Ni3Si (Pm-3m), L12 structure, in tension along [111], other stresses relaxed; r2SCAN (remark: past the first instability in r2SCAN); d(Ni–Si) of the most stretched bond at tensile strain ε = 25% 2.848 Å; d(Ni–Si) of the most stretched bond at tensile strain ε = 27.5% 2.891 Å